Q: What does r²SCAN give for orthorhombic Pd$_{5}$Pt (space group Cmmm)?
A: The hyperbolic spectral bandwidth Δ(ħω) is 0.00 eV and the mean interband ε″ (800–2500 nm) is 46.

Q: What does r²SCAN give for orthorhombic Y$_{5}$In$_{2}$Ga (space group Pbam)?
A: The gallium 4s occupation number per atom is 1.2, the mean energy of the filled gallium 4s states measured from the Fermi level is -6.21 eV, the gallium 4p occupation number per atom is 2.5 and the mean energy of the filled gallium 4p states measured from the Fermi level is -1.59 eV.

Q: What does r2SCAN+rVV10 give for monoclinic C$_{13}$H$_{14}$MnNO$_{3}$ (space group C2)?
A: The Mn quadrupolar coupling magnitude is 52.3 MHz and the highest Mn NQR frequency is 15.5 MHz.

Q: What does r²SCAN give for tetragonal Mg$_{2}$Rh$_{5}$Si$_{2}$As (space group P4/mbm)?
A: The real dielectric function ε$_{1}$(633 nm) is 2.2 and the Im(ε) at 633 nm is 22.

Task: estimate the r²SCAN result for Er2RuIn (space group P4/mmm).
Answer: elastic stiffness constant C$_{11}$ 171 GPa, elastic stiffness constant C$_{12}$ 42.3 GPa, elastic stiffness constant C$_{13}$ 69.1 GPa, elastic stiffness constant C$_{33}$ 95.2 GPa, elastic stiffness constant C$_{44}$ 54.0 GPa and elastic stiffness constant C$_{66}$ 42.3 GPa

Task: estimate the r2SCAN+rVV10 shifted to the HSE06 gap result for trigonal CsCaErCl$_{6}$ (space group P312).
Answer: long-wavelength index of refraction 1.60, high-frequency dielectric constant 2.56, refractive index n (λ = 589 nm) 1.62, Δn(λ → ∞) 0.003, double refraction for 589 nm light 0.003 and constringence 46

Q: What does r²SCAN give for rhombohedral Zr$_{6}$CO (space group R32)?
A: The bulk elastic modulus is 130 GPa.

Task: estimate the r2SCAN+U+rVV10 result for Mn3In2Cl8 (space group C2/m).
Answer: avg. Bader vol. (Mn) 11.3 Å3, avg. Bader vol. (In) 32.8 Å3 and avg. Bader vol. (Cl) 30.4 Å3

Task: estimate the r²SCAN result for orthorhombic Zr$_{2}$O (space group Pnnm).
Answer: spectral position of the reflectivity minimum 450 nm and minimum reflectance of the dip 43 %

Task: estimate the r²SCAN result for tetragonal La$_{2}$Pd$_{3}$Zn$_{4}$Ga (space group P$\bar{4}$m2).
Answer: DOS at the Fermi level 0.53 per eV per atom

Task: estimate the r2SCAN+rVV10 shifted to the HSE06 gap result for orthorhombic Rb$_{3}$BrCl$_{2}$ (space group Immm).
Answer: absorption threshold for vertical transitions at α = 1 μm⁻¹ 5.90 eV, calculated optical absorption onset relative to E$_{g}$ 0.06 eV, absorption threshold for vertical transitions at α = 10 μm⁻¹ 6.79 eV, 589 nm absorption coefficient due to k-conserving transitions 0.00 per μm and limiting efficiency of a 0.5-micrometre-thick solar cell based on the direct absorption spectrum 0.0 %

Task: estimate the r2SCAN+rVV10 result for tetragonal BaAgZnBi$_{2}$ (space group I$\bar{4}$m2).
Answer: Ba 5d PDOS at E$_{F}$ (states/eV/Ba atom) 0.25, Ag 4d PDOS at E$_{F}$ (states/eV/Ag atom) 0.089, Zn 3d PDOS at E$_{F}$ (states/eV/Zn atom) 0.010, Bi 6s PDOS at E$_{F}$ (states/eV/Bi atom) 0.014 and Bi 6p PDOS at E$_{F}$ (states/eV/Bi atom) 0.60

Q: What does r2SCAN shifted to the HSE06 gap give for cubic RhAsTe (space group P2$_{1}$3)?
A: The long-wavelength index of refraction is 4.46, the high-frequency dielectric constant is 19.9, the refractive index n (λ = 589 nm) is 5.86, the absorption threshold for vertical transitions at α = 1 μm⁻¹ is 1.38 eV, the calculated optical absorption onset relative to E$_{g}$ is 0.36 eV and the absorption threshold for vertical transitions at α = 10 μm⁻¹ is 1.60 eV.

Q: What does r2SCAN+rVV10 give for rhombohedral Na$_{3}$Y$_{3}$NpTe$_{8}$ (space group R$\bar{3}$m)?
A: The effective density of states in the valence band at room temperature is 2.6e+19 cm⁻³, the ΔE to next VB (same spin) is 0.00 eV and the absolute energy difference between the majority- and minority-spin VBMs is 0.18 eV.

Q: What does r²SCAN give for trigonal Pr$_{2}$O$_{2}$S (space group P$\bar{3}$m1)?
A: The m$_{h}$* (ab plane) is 1.1 m₀ and the m$_{h}$* along c is 3.2 m₀.

Q: What does r²SCAN give for monoclinic YIn$_{3}$S$_{6}$ (space group P2$_{1}$/m)?
A: The yttrium 4d occupation number per atom is 1.7, the indium 5s occupation number per atom is 0.9, the normalized first moment of the occupied In 5s projected density of states about the VBM is -6.07 eV, the indium 5p occupation number per atom is 1.5, the sulfur 3p occupation number per atom is 4.7 and the normalized first moment of the occupied S 3p projected density of states about the VBM is -2.33 eV.